| Compound | Space group | System | Method | Remark | Result |
|---|---|---|---|---|---|
| rubidium gold silicide (RbAu$_{3}$Si) | R3m | (11$\bar{2}$0) face, 10.2 Å film | PBEsol | - | work function Φ 3.8 eV |
| Hf5ZrVN7 | R3m | O substituting for N (site 6 of 7), 14.3% O | SCAN+rVV10 | not the ground state; doubtful | density of electronic states g(E) within roughly 0.4 eV on either side of the Fermi level 0.410 states/eV per atom |